r²SCAN+rVV10 run on borophosphosilicate glass with three B and two P to 14 Si (modelled as Si28B6P4O75), reaction P-O + H2 → P-H + H-O of one molecule with one P-O bond, mean over 3 typical bonds (remark: this method missed its lab check on reaction energies; the glass is a bond-switching model) finished: E(product) − E(empty glass) − E(free molecule) = 0.39 eV
r²SCAN+rVV10 run on β-Si3N4(0001) with 6.0 OH and 6.0 NH per nm², reaction MoO2Br2 → MoO2Br2(HO)* (in which the surface's Si-O bond parts, with what it took from the surface in brackets), 1.50 nm² cell (remark: not checked against measurements; the slab has a lower form) finished: E(adsorbed products) − E(separated reactants), with the surface annealed = -0.55 eV
RPBE//r²SCAN+rVV10 run on clean silicon (001) 2×1 surface under an equibiaxial in-plane strain of +3.0%, reaction C (second layer) + Si (top layer) → C (top layer) + Si (second layer) (direct exchange between the top two layers; the two bonded atoms swap places directly, with no adatom or vacancy to help), 2.51 nm² cell (remark: not checked against measurements; a bare dimer is flat rather than buckled in some state; on this stretched face a flat dimer may be lower; the surface rearranged as it relaxed) finished: reaction energy (ΔE_rxn) = -0.63 eV
RPBE//rev-vdW-DF2 run on the reaction CH2OH* → CH2* + OH* on Si-terminated Mo3Si(110) (remark: not checked against measurements) finished: energy change of the surface reaction, each species adsorbed on its own = -0.84 eV
HSE06-D3(BJ)//r²SCAN+rVV10 run on Ge(111):Cl with one Cl per top Ge, etch step (*Ge)GeCl3 → *GeCl + GeCl2(g) (GeCl2 leaving; once the site has reacted with 2 HCl), 1.25 nm² cell (remark: not checked against measurements; includes the strain of a crowded layer) finished: ΔE_rxn before desorption of the products = -0.35 eV
optB88-vdW//r²SCAN+rVV10 run on amorphous SiO2 with 4.1 Si-CH3 groups/nm², reaction BuSH → SBu* + H* (by S-H scission, opening one of the surface's Si-O bonds; BuSH = butanethiol), 1.45 nm² cell (remark: not checked against measurements; may include the release of crowding strain; one patch of a glass that a learned potential made; the slab may have a lower form) finished: ΔE, separated reactants → adsorbed products = -0.27 eV
RPBE//rev-vdW-DF2 run on Cp-to-CHCHCHCHCH conversion on Rh(111) (both species adsorbed) (remark: not checked against measurements) finished: energy change of the surface reaction, each species adsorbed on its own = 0.47 eV
HSE06-D3(BJ)//r²SCAN+rVV10 run on non-crystalline HfO2 with 6.7 surface OH groups per square nanometer, reaction [C4H12NSi]* + Ru(tmm)(CO)3 → [C4H12NSi]Ru(tmm)(CO)2* + CO (Ru(tmm)(CO)3 = tricarbonyl(trimethylenemethane)ruthenium) at a full inhibitor layer of bis(dimethylamino)dimethylsilane (bound by SiMe2(NMe2)2 + H* → SiC4H12N* + C2H7N; 1.7 per nm²), less one molecule per cell,, 1.19 nm² cell (remark: not checked against measurements; one patch of a glass that a learned potential made) finished: ΔE, separated reactants → adsorbed products = 0.50 eV, overall energy change of reaction from isolated reactants to isolated products = 0.97 eV
optB88-vdW//rev-vdW-DF2 run on CH3C(CH)CH2(a) → CH2C(CH)CH2(a) + H(a) on IrAl(110)-Al/Ir (remark: not checked against measurements) finished: energy change of the surface reaction, each species adsorbed on its own = 0.39 eV
optB88-vdW//rev-vdW-DF2 run on surface reaction Mo(NH)F2(ads) → Mo(NH)F(ads) + F(ads) on the Mo/N-terminated (001) plane of β-Mo2N (remark: this method puts whole depositions too far uphill) finished: energy change of the surface reaction, each species adsorbed on its own = -0.10 eV
optB88-vdW//rev-vdW-DF2 run on the reaction CH3NH2* → CH3NH* + H* on Ni-terminated δ-Ni2Si(100) (axes b < a < c) (remark: not checked against measurements) finished: energy change of the surface reaction, each species adsorbed on its own = 0.23 eV
r²SCAN+rVV10//rev-vdW-DF2 run on breakup of a C6 chain into CCCCC and atomic carbon (all adsorbed) on the (321) face of molybdenum, chain-C6: a chain of bare carbon atoms (remark: not checked against measurements) finished: energy change of the surface reaction, each species adsorbed on its own = -0.34 eV